Simulation summary

InGa$_6$PN$_3$Sb$_3$ [Cm, #8] by DFT-PBEsol (remark: doubtful: the cell and its end members may not have kept one structure) => enthalpy of mixing ΔH$_{mix}$ from the Cm end members InGa$_6$P$_4$Sb$_3$ and InGa$_6$N$_4$Sb$_3$ 59.13 meV per atom